First-principles data

| Compound | System | Method | Remark | Average inverse phonon lifetime due to defects at 1 THz [ns⁻¹] |
|---|---|---|---|---|
| beta-gallium oxide | Al at an interstitial site (Al<sub>i</sub>), charge +3, no free-carrier scattering, 1e20 defects/cm³ | PBEsol (partly with r2SCAN force constants) + T-matrix and Boltzmann transport | the same calculation in r2SCAN missed its lab check on dopants that give free carriers; the defect's scattering is probably a little low; the longest shear waves are probably too slow | 1.7 |